Computed values

1. zinc-blende GaP (space group F-43m), As_Ga defect, charge -1, spin 1/2, about C3v symmetry: PBEsol on HSE06 geometries (remark: a mean over unlike nuclei or directions) total net spin on arsenic atoms 0.26 electrons, total net spin on gallium atoms 0.19 electrons, total net spin on phosphorus atoms 0.55 electrons